DFT results

amorphous In-Ga oxide (In:Ga = 3:1), O atom (bonded to 3 In and 1 Ga; 2.85 Å from the defect) at an O vacancy holding one H (charge +1; as H on metal; the missing O was bonded to 3 In; nearest metals In at 2.2 Å, In at 2.5 Å, In at 2.6 Å, In at 2.8 Å and Ga at 3.0 Å) | DFT-r2SCAN (remark: such values missed their lab check; a learned potential made the glass) | NQCC C_Q for ¹⁷O -1.79 MHz | quadrupolar asymmetry 0.37
amorphous In-Ga-O with In:Ga = 2:1, O atom (bonded to 2 In and 1 Ga; 3.08 Å from the defect) at interstitial H (charge -1; as H on metal; nearest metals Ga at 1.7 Å, In at 2.2 Å, In at 2.8 Å, Ga at 2.9 Å and Ga at 3.1 Å) | LAK on r²SCAN geometries (remark: such values missed their lab check; a learned potential made the glass; the structure isn't a minimum in HSE06; usually not the lowest form at this charge) | NQCC C_Q for ¹⁷O 2.29 MHz
amorphous In-Ga-O with In:Ga = 1:5, O atom (neighbours Ga at 1.86 Å (which has 5 O), Ga at 1.89 Å (3 O), In at 2.11 Å (5 O); 2.44 Å from the defect) at an O vacancy (charge 0; the missing O was bonded to 3 Ga; nearest metals Ga at 1.4 Å, Ga at 1.6 Å, Ga at 2.8 Å, Ga at 3.2 Å and Ga at 3.4 Å) | DFT-r2SCAN (remark: such values missed their lab check; a learned potential made the glass) | NQCC C_Q for ¹⁷O 5.70 MHz | quadrupolar asymmetry 0.16
amorphous Ga-Zn oxide (Ga:Zn = 5:1), O atom (bonded to 3 Ga; 2.75 Å from the defect) at an O vacancy holding two H (charge +2; as one H on metal and a hydroxyl; the missing O was bonded to 3 Ga; nearest metals Ga at 1.6 Å, Ga at 2.6 Å, Ga at 3.0 Å, Ga at 3.3 Å and Ga at 3.3 Å) | LAK on r²SCAN geometries (remark: such values missed their lab check; a learned potential made the glass) | NQCC C_Q for ¹⁷O 5.92 MHz